Q: What does DFT (r2SCAN) give for $\mathrm{Fe_{i}}$ in c-In$_2$O$_3$ (in the lowest form on its migration path) (remark: a rival form or path lies close; the supercell may bias an open shell's anisotropy; not checked against measurements)?
A: The lowest principal value of the elastic dipole (positive if it expands the crystal) (charge +2, Fermi level at the valence band top) is 10.2 eV, the middle principal value of the elastic dipole (positive if it expands the crystal) (charge +2, Fermi level at the valence band top) is 10.2 eV and the highest principal value of the elastic dipole (positive if it expands the crystal) (charge +2, Fermi level at the valence band top) is 16.5 eV.

Q: What does hybrid DFT (HSE06) give for a nearest-neighbor $\mathrm{V_{La}}$–$\mathrm{Sn_{La}}$ pair in A-La$_2$O$_3$ (in the lowest form on its migration path) (remark: a rival form or path lies close; depends on the cell's size; not checked against measurements)?
A: The lowest principal value of the elastic dipole (positive if it expands the crystal) (charge -2, Fermi level at the valence band top) is -4.8 eV, the middle principal value of the elastic dipole (positive if it expands the crystal) (charge -2, Fermi level at the valence band top) is 2.1 eV and the highest principal value of the elastic dipole (positive if it expands the crystal) (charge -2, Fermi level at the valence band top) is 5.4 eV.

Q: What does DD-r2SCAN give for Cd on Al's site in wurtzite AlN (space group P63mc) (in its lowest form at each charge) (remark: not checked against measurements)?
A: The lowest principal value of the elastic dipole (positive if it expands the crystal) (charge +1, Fermi level at the valence band top) is 8.7 eV, the middle principal value of the elastic dipole (positive if it expands the crystal) (charge +1, Fermi level at the valence band top) is 15.0 eV and the highest principal value of the elastic dipole (positive if it expands the crystal) (charge +1, Fermi level at the valence band top) is 18.2 eV.

Q: What does hybrid DFT (HSE06) give for a nearest-neighbor $\mathrm{H_{i}}$–$\mathrm{P_{Si}}$ pair in 3C-SiC (in its lowest form at each charge) (remark: the pair may not be bound; not checked against measurements)?
A: The lowest principal value of the elastic dipole (positive if it expands the crystal) (charge +2, Fermi level at the valence band top) is -4.5 eV, the middle principal value of the elastic dipole (positive if it expands the crystal) (charge +2, Fermi level at the valence band top) is 0.6 eV and the highest principal value of the elastic dipole (positive if it expands the crystal) (charge +2, Fermi level at the valence band top) is 2.6 eV.

Task: estimate the DFT (r2SCAN) result for Si on Al's site in θ-Al2O3 (space group C2/m) (in its lowest form at each charge) (remark: not checked against measurements).
Answer: lowest principal value of the elastic dipole (positive if it expands the crystal) (charge +1, Fermi level at the valence band top) -4.5 eV, middle principal value of the elastic dipole (positive if it expands the crystal) (charge +1, Fermi level at the valence band top) -2.4 eV and highest principal value of the elastic dipole (positive if it expands the crystal) (charge +1, Fermi level at the valence band top) -0.6 eV

Q: What does DD-r2SCAN give for B on Ga's site next to F on N's site in wurtzite GaN (space group P63mc) (in its lowest form at each charge) (remark: not checked against measurements)?
A: The lowest principal value of the elastic dipole (positive if it expands the crystal) (charge 0) is -20.6 eV, the middle principal value of the elastic dipole (positive if it expands the crystal) (charge 0) is -20.6 eV and the highest principal value of the elastic dipole (positive if it expands the crystal) (charge 0) is 13.1 eV.

Q: What does DD-r2SCAN give for N on O's site next to Ti on Ga's site in β-Ga2O3 (space group C2/m) (in its lowest form at each charge) (remark: not checked against measurements)?
A: The lowest principal value of the elastic dipole (positive if it expands the crystal) (charge 0) is 2.3 eV, the middle principal value of the elastic dipole (positive if it expands the crystal) (charge 0) is 3.6 eV and the highest principal value of the elastic dipole (positive if it expands the crystal) (charge 0) is 3.7 eV.

Task: estimate the DFT (r2SCAN) result for interstitial N in InGaZnO4 (space group P2/m) (with its cations ordered, in its lowest form at each charge) (remark: the supercell may bias an open shell's anisotropy; not checked against measurements).
Answer: lowest principal value of the elastic dipole (positive if it expands the crystal) (charge 0) 8.4 eV, middle principal value of the elastic dipole (positive if it expands the crystal) (charge 0) 8.5 eV and highest principal value of the elastic dipole (positive if it expands the crystal) (charge 0) 20.1 eV

Q: What does hybrid DFT (HSE06) give for a nearest-neighbor $\mathrm{O_{As}}$–$\mathrm{As_{Ga}}$ pair in zinc-blende GaAs (in its lowest form at each charge)?
A: The lowest principal value of the elastic dipole (positive if it expands the crystal) (charge +1, Fermi level at the valence band top) is -14.0 eV, the middle principal value of the elastic dipole (positive if it expands the crystal) (charge +1, Fermi level at the valence band top) is -14.0 eV and the highest principal value of the elastic dipole (positive if it expands the crystal) (charge +1, Fermi level at the valence band top) is 5.8 eV.

Q: What does DFT (PBEsol) give for Zn on Ru's site next to a vacancy of Ru in hcp Ru (space group P63/mmc) (in the lowest form on its migration path) (remark: a rival form or path lies close; this method missed its lab check)?
A: The lowest principal value of the elastic dipole (positive if it expands the crystal) is -9.3 eV, the middle principal value of the elastic dipole (positive if it expands the crystal) is -9.3 eV and the highest principal value of the elastic dipole (positive if it expands the crystal) is -5.4 eV.

Q: What does DFT (r2SCAN) give for $\mathrm{F_{O}}$ in zircon-type HfSiO$_4$ (in its lowest form at each charge) (remark: not checked against measurements)?
A: The lowest principal value of the elastic dipole (positive if it expands the crystal) (charge +1, Fermi level at the valence band top) is -1.3 eV, the middle principal value of the elastic dipole (positive if it expands the crystal) (charge +1, Fermi level at the valence band top) is 1.1 eV and the highest principal value of the elastic dipole (positive if it expands the crystal) (charge +1, Fermi level at the valence band top) is 4.7 eV.

Task: estimate the DD-r2SCAN result for a nearest-neighbor $\mathrm{N_{O}}$–$\mathrm{Al_{Zr}}$ pair in monoclinic ordered Hf$_{0.5}$Zr$_{0.5}$O$_2$ (space group Pc) (an ordered alloy, in its lowest form at each charge) (remark: the supercell may bias an open shell's anisotropy; not checked against measurements).
Answer: lowest principal value of the elastic dipole (positive if it expands the crystal) (charge -1, Fermi level at the valence band top) -6.3 eV, middle principal value of the elastic dipole (positive if it expands the crystal) (charge -1, Fermi level at the valence band top) -3.7 eV and highest principal value of the elastic dipole (positive if it expands the crystal) (charge -1, Fermi level at the valence band top) 4.3 eV